Computed values

[r2SCAN+rVV10] Ti2Se3Te (P3m1, No. 156) (remark: doubtful: the gap is so narrow that the bands may be crossed or inverted): calculated min. direct gap = 0.468 eV
[PBEsol] SnGeSi2O8 (Pm, No. 6): directional harmonic mean hole mass ⟨1/mh*⟩⁻¹ = 1.371 m₀
[vdW-DF2] NaCdI3 (R-3, No. 148), -1% biaxial strain parallel to (0001): strain energy per atom = 0.847 meV/atom, average of the two in-plane principal stresses (tension taken as positive) = -0.286 GPa
[r2SCAN] CoCu11 (C2/m, No. 12), +3% biaxial strain parallel to (010): electronic density of states near the Fermi level (within about 0.4 eV) = 0.338 states/eV per atom, spin polarization around the Fermi energy = -14.03 %, highest spin magnetic moment among all atomic sites = 1.915 Bohr magnetons, average of the two in-plane principal stresses (tension taken as positive) = 7.718 GPa
[r2SCAN] PtNi7 (P-6m2): E_f = 0.01 eV/atom
[PBEsol] LiMgCoPb (F-43m, No. 216) (remark: without LO-TO splitting): maximum zone-center phonon frequency (no LO-TO splitting) = 371 1/cm
[PET-OMat-S (machine-learned potential)] V5S6 (P-31c, No. 163): lowest q = 0 optical phonon frequency ν_opt (minus sign if imaginary) = -74.87 1/cm
[r2SCAN] Ca2CuGe2 (C2/m, No. 12), -0.5% [100] uniaxial strain: volume per atom = 21.2 A^3/atom